According to r2SCAN, quasi-harmonic to first order, BeSiN2 in P-4m2 has a direction-averaged linear expansion coefficient αL(300 K) computed with the r2SCAN functional of 3.1 ×10⁻⁶ K⁻¹, a r²SCAN mean coefficient of linear thermal expansion (CLTE) between 300 and 1000 K of 5.4 ×10⁻⁶ K⁻¹, a mode-averaged Grüneisen parameter at 300 K calculated with the r²SCAN functional of 0.88, a r2SCAN thermal pressure coefficient at 300 K of 2.20 MPa/K, an αa (300 K, r2SCAN) of 2.7 ×10⁻⁶ K⁻¹ and an axial thermal expansivity along b at T = 300 K from r²SCAN of 2.7 ×10⁻⁶ K⁻¹.

According to r2SCAN, hexagonal beryllia in P6_3mc, #186 (temperature: 300, grain: 20) has a κph ∥ c (300 K, BTE, r2SCAN) of 257.55 W/(m·K). As measured, BeO (wurtzite, P63mc) has a thermal conductivity of 250 W/(m K) (ceramic).

According to r2SCAN+U, K2MgV2O7 in P42/mnm has a magnetic moment per atom of 0.00 μ_B/atom.

According to Boltzmann equation in r2SCAN, Zn2O(TeO3) in P213 (temperature: 300) has an average lattice thermal conductivity at 300 K from the Boltzmann transport equation with r2SCAN of 1.44 W/(m·K), a lowest directional κL at 300 K (r2SCAN, phonon BTE) of 1.44 W/(m·K), a highest-to-lowest directional ratio of lattice thermal conductivity κl at 300 K obtained by solving the BTE with r2SCAN force constants of 1.00 and a mode-averaged phonon linewidth normalized by frequency at 300 K with the r2SCAN meta-GGA of 5.2 %.

At the r2SCAN level, the (100) surface of YTaPt2Sn2 in I-42d shows a γ_surf of 1.75 J/m².

According to HSE06, rhombohedral aluminum oxide hydroxide in R3m, #160 has a theoretical bandgap energy of 7.81 eV.

According to r2SCAN, Be3Si2 in P-3 has a volume of 12.8 Å^3/atom.

According to r2SCAN's bands fitted to HSE06's (with spin-orbit coupling), TlRh5S8 in P-1 (temperature: 600, bands: hse06, carriers: holes, doping: 19) has a HSE06+SOC band gap of the bands used of 1.22 eV.

According to the Boltzmann equation for a metal (r2SCAN, scaled by Ziman's formula, with PBEsol's spin-orbit correction), HfTaMoTc in F-43m (spin-orbit: if heavy) has a r2SCAN Ziman electron-phonon resistivity at 77 K, SOC-corrected where applicable of 1.02 μΩ·cm.

At the r2SCAN level, rhombohedral Tl6TeO12 in R-3, #148 (temperature: 300) (remark: without scattering by electrons) shows a r2SCAN-BTE phonon thermal conductivity at 300 K, maximised over all directions of 2.92 W/(m·K), a lattice contribution to the thermal conductivity at 300 K (directional average, single isotope per element, r2SCAN + BTE) of 2.88 W/(m·K), a r2SCAN phonon thermal conductivity in the a direction at 300 K from Boltzmann transport theory of 2.92 W/(m·K), a lattice thermal conductivity along the b axis at 300 K (BTE, r2SCAN) of 2.92 W/(m·K) and a κph ∥ c (300 K, BTE, r2SCAN) of 2.80 W/(m·K).

At the r2SCAN level, the hexagonal TiPdSn(10-12) surface in P6_3mc, #186 (remark: may be polar) shows a γ_surf of 1.78 J/m².

According to Boltzmann equation in PET-MAD, on a structure that the potential relaxed and DFT didn't, YScO2HF in R3m (temperature: 300) has a coherence fraction κC/κL at 300 K (MLIP, BTE) of 12.45 %, a four-phonon scattering fraction for heat-carrying phonons at 300 K (BTE, MLIP) of 10.1 %, a cutoff MFP giving half of the total lattice thermal conductivity at 300 K by the BTE with a machine-learned force field of 14.1 nm, a κL along a at 300 K (MLIP, BTE) of 3.76 W/(m·K), a b-axis lattice thermal conductivity at 300 K (machine-learned interatomic potential, phonon BTE) of 3.76 W/(m·K) and a c-axis phonon thermal conductivity κph at T = 300 K (Boltzmann transport equation, MLFF) of 5.04 W/(m·K).